Computed values

Crystal	Functional	Remark	Result
amorphous Ga50Ta50 oxide	r2SCAN+rVV10	a learned potential made the glass	density 6.558 g/cc; E 93.5 GPa; average cation coordination 5.06; average bond length d_avg 1.929 Å; E_form -2.58 eV/atom
amorphous ZrO2-Al2O3-SiO2 (molar ratio 68.9:11.1:20)	r2SCAN meta-GGA	a learned potential made the glass	low-frequency dielectric constant 16.0
amorphous Al0.74Hf0.26O1.13N0.34	r2SCAN with HSE06's shift	a learned potential made the glass	calculated Eg (Tauc) 4.53 eV; index of refraction at 633 nm 1.936
amorphous GeO2/CaO-doped SiO2 (10 mol% GeO2 and 8 mol% CaO)	r2SCAN meta-GGA	a learned potential made the glass	low-frequency dielectric constant 4.75
amorphous La2O3-doped Al2O3 (12 mol% La2O3)	r2SCAN+rVV10	a learned potential made the glass	density 3.650 g/cc; E 133 GPa; average cation coordination 4.83; average bond length d_avg 1.930 Å; E_form -3.30 eV/atom
amorphous Al62Sr25La13 oxynitride with 20% N	r2SCAN meta-GGA	a learned potential made the glass	low-frequency dielectric constant 12.0
amorphous Al2O3-Bi2O3 (50 mol% Bi2O3, balance Al2O3)	r2SCAN with HSE06's shift	a learned potential made the glass	calculated Eg (Tauc) 3.55 eV; index of refraction at 633 nm 2.113
amorphous HfO2-SiO2 (42 mol% SiO2, balance HfO2)	r2SCAN with HSE06's shift	a learned potential made the glass	calculated Eg (Tauc) 5.88 eV; index of refraction at 633 nm 1.826
amorphous B25Cu50Ni25	r2SCAN meta-GGA	a learned potential made the glass	density 8.128 g/cc; mean number of nearest neighbours 11.6; average bond length d_avg 2.394 Å; E_form 0.0496 eV/atom
amorphous ZnO-MgO-Al2O3-Ga2O3 (molar ratio 56:29.7:10.3:4)	r2SCAN meta-GGA	a learned potential made the glass	low-frequency dielectric constant 11.8
amorphous Al2O3-Y2O3-ZrO2-SiO2 (molar ratio 50:16.7:25:8.3)	r2SCAN+rVV10	a learned potential made the glass	density 3.987 g/cc; E 133 GPa; average cation coordination 5.13; average bond length d_avg 1.984 Å; E_form -3.42 eV/atom
amorphous Ge41S31As28	r2SCAN meta-GGA	a learned potential made the glass	low-frequency dielectric constant 19.2
amorphous SnO2-SiO2-ZnO (molar ratio 44:29:27)	r2SCAN with HSE06's shift	a learned potential made the glass	index of refraction at 633 nm 1.864
amorphous Hf0.35Zr0.29Al0.2Si0.16O1.16N0.5	r2SCAN+rVV10	a learned potential made the glass	density 6.293 g/cc; E 144 GPa; average cation coordination 5.39; average bond length d_avg 2.032 Å; E_form -2.85 eV/atom
amorphous SnO2-SiO2-HfO2 (20 mol% SiO2 and 11 mol% HfO2, balance SnO2)	r2SCAN meta-GGA	a learned potential made the glass	low-frequency dielectric constant 13.0
amorphous Si35Ge34Te31	r2SCAN with HSE06's shift	a learned potential made the glass	index of refraction at 1550 nm 4.263
amorphous La2O3-doped Al2O3 (15 mol% La2O3)	r2SCAN meta-GGA	a learned potential made the glass	low-frequency dielectric constant 11.0
amorphous HfO2-ZrO2-Al2O3-SiO2 (molar ratio 54:29.6:5.8:10.6)	r2SCAN with HSE06's shift	a learned potential made the glass	calculated Eg (Tauc) 5.37 eV; index of refraction at 633 nm 2.021
amorphous ZnO/P2O5-doped SiO2 (12.5 mol% ZnO and 4.2 mol% P2O5)	r2SCAN with HSE06's shift	a learned potential made the glass	calculated Eg (Tauc) 6.05 eV; index of refraction at 633 nm 1.490
amorphous Fe79B12Si9	r2SCAN meta-GGA	a learned potential made the glass	density 7.154 g/cc; mean number of nearest neighbours 12.3; average bond length d_avg 2.512 Å; E_form -0.00109 eV/atom
amorphous ZrO2-Ta2O5-HfO2 (molar ratio 61:22:17.1)	r2SCAN with HSE06's shift	a learned potential made the glass	calculated Eg (Tauc) 4.90 eV; index of refraction at 633 nm 2.155
amorphous As50Se28Te17S5	r2SCAN meta-GGA	a learned potential made the glass	low-frequency dielectric constant 14.1
amorphous In2O3-GeO2-SiO2 (molar ratio 34.2:34.9:30.9)	r2SCAN meta-GGA	a learned potential made the glass	low-frequency dielectric constant 11.0
amorphous Hf61Zr23Si16 oxynitride with 39% N	r2SCAN+rVV10	a learned potential made the glass	density 7.984 g/cc; E 160 GPa; average cation coordination 5.75; average bond length d_avg 2.093 Å; E_form -2.78 eV/atom